When Ti3MoPd2 (space group No. 164) is calculated with DFT-PBEsol, the density of states within about 0.4 eV of the Fermi energy is 0.993 states/eV per atom.
When Fe2BC3 (space group No. 42) (with the lattice vectors of Ru2BC3) is calculated with DFT-r2SCAN, the density of states within about 0.4 eV of the Fermi energy is 0.398 states/eV per atom, the degree of spin polarisation around EF is -65.94 % and the largest on-site spin moment is 2.990 μ_B.
When Ti6C5S (space group C2/m) (at 9 GPa) is calculated with DFT-PBEsol, the density of states within about 0.4 eV of the Fermi energy is 0.291 states/eV per atom.
We ran vdW-DF-cx on ZrNbPt12Sb2 (space group No. 139) and found that its density of states within about 0.4 eV of the Fermi energy is 0.635 states/eV per atom.
When TaMo3Se7Te (space group No. 156) is calculated with rev-vdW-DF2, the density of states within about 0.4 eV of the Fermi energy is 0.259 states/eV per atom.
When WCr3P6Sb2 (space group No. 8) is calculated with DFT-PBEsol (remark: doubtful: the average over energy may be far from the value at the Fermi level itself, and can even change the other way), the density of states within about 0.4 eV of the Fermi energy is 0.358 states/eV per atom.
We ran vdW-DF-cx on Ti4ZnRh (space group No. 129) (16 GPa) and found that its density of states within about 0.4 eV of the Fermi energy is 0.679 states/eV per atom.
We ran AM05 on La6Bi3PTe2 (space group No. 12) and found that its density of states within about 0.4 eV of the Fermi energy is 0.398 states/eV per atom.
When ordered Hf0.4Zr0.4Ti0.2S2 (space group No. 160) is calculated with DFT-r2SCAN, the density of states within about 0.4 eV of the Fermi energy is 0.261 states/eV per atom.
When Co15AgSn4 (space group No. 123) is calculated with DFT-PBEsol, the density of states within about 0.4 eV of the Fermi energy is 1.521 states/eV per atom, the degree of spin polarisation around EF is -69.83 %, the shear modulus (VRH average) is 70.90 GPa, the modulus of elasticity (Hill average) is 189.9 GPa, the second-order elastic constant C11 is 253.1 GPa and the second-order elastic constant C12 is 170.3 GPa.
We ran DFT-r2SCAN on YLuCr2O8 (space group I-4m2) (no spin) and found that its density of states within about 0.4 eV of the Fermi energy is 0.791 states/eV per atom and its energy referenced to the state obtained from a ferromagnetic (FM) initial guess is 373.8 meV per Cr atom.
When Ca4TiRuO8 (space group No. 65) is calculated with DFT-r2SCAN, the density of states within about 0.4 eV of the Fermi energy is 0.203 states/eV per atom, the degree of spin polarisation around EF is -98.98 % and the largest on-site spin moment is 1.423 μ_B.
We ran rev-vdW-DF2 on V2Zr3S3Se7 (space group No. 156) and found that its density of states within about 0.4 eV of the Fermi energy is 0.473 states/eV per atom, its degree of spin polarisation around EF is 60.95 % and its largest on-site spin moment is 1.268 μ_B.
When Cd3Se2Te (space group No. 10) is calculated with DFT-PBEsol, the density of states within about 0.4 eV of the Fermi energy is 0.324 states/eV per atom.
When Sc6PSb5 (space group No. 12) is calculated with DFT-HSE06, the density of states within about 0.4 eV of the Fermi energy is 0.130 states/eV per atom.
We ran TASK on Pd12AuPb3 (space group No. 123) and found that its density of states within about 0.4 eV of the Fermi energy is 0.644 states/eV per atom.